Calculated properties

r²SCAN+rVV10 run on C12H10CdN2O8 (P2/c) finished: pressure coefficient of the band gap dE_g/dP = -102 meV/GPa, calculated volumetric deformation potential of the energy gap = 2.37 eV, calculated rate of change of the minimum vertical gap with the natural logarithm of volume = 2.50 eV, incompressibility K = 23.2 GPa
HSE06 run on SnSc2FeO6 (P1) finished: maximum absolute local magnetic moment on Fe (atomic-sphere integration) = 3.43 μ_B
r2SCAN run on CuPdBa2 (P21/m) finished: average QTAIM atomic volume of Ba = 32.0 Å^3, average QTAIM atomic volume of Pd = 34.1 Å^3, average QTAIM atomic volume of Cu = 28.5 Å^3
HSE06 run on AlTl2NaF6 (R-3m) finished: calculated direct gap Eg^dir = 6.02 eV, calculated electronic band gap Eg with SOC included = 5.69 eV, calculated minimum vertical band gap in the presence of SOC = 5.75 eV
HSE06 run on C9H14Br4 (P-1) finished: calculated direct gap Eg^dir = 4.68 eV, calculated electronic band gap Eg with SOC included = 4.59 eV
r²SCAN+U+rVV10 run on RbV2Br8 (P-1) finished: rubidium 4p occupation number per atom = 6.0, occupied Rb 4p band center relative to the Fermi level = -10.38 eV, vanadium 3d occupation number per atom = 3.5, occupied V 3d band center relative to the Fermi level = -2.49 eV, bromine 4p occupation number per atom = 5.4, occupied Br 4p band center relative to the Fermi level = -2.57 eV
r2SCAN run on MoMnCo21B6 (F-43m) finished: formation energy per atom = -0.12 eV atom⁻¹
r²SCAN+rVV10 run on BiSrSb (P21/m) finished: imaginary part of the interband dielectric function at 0.5 eV = 29, imaginary part of the interband dielectric function at 0.75 eV = 36, imaginary part of the interband dielectric function at 1 eV = 32, imaginary part of the interband dielectric function at 1.25 eV = 32, imaginary part of the interband dielectric function at 1.5 eV = 29, imaginary part of the interband dielectric function at 2 eV = 19